Formula & Space group & Theory & Remark & ε$_{s}$ \\
\hline
CaAgRhF$_{6}$ & P4$_{2}$nm, No. 102 & r²SCAN & has imaginary modes & 5.9 \\